We ran r2SCAN+rVV10 on an S atom (in a molecule with no bond to the surface; bonded to H and C; accepting an H bond from O, donating an H bond to O) of intact adsorbed HexSH on hydroxylated α-Al$_{2}$O$_{3}$(0001) termination with 15.3 μ-OH/nm² (0.73 nm⁻² coverage) and found that its length of the S–H bond is 1.35 angstrom, its length of the S–C bond is 1.83 angstrom, its H-bond distance as acceptor, measured to the H on the donor O is 2.46 angstrom, its H···A contact length of the donated hydrogen bond (A = O) is 2.10 angstrom and its vertical position with respect to the top non-H surface atom prior to adsorption is 3.0 angstrom.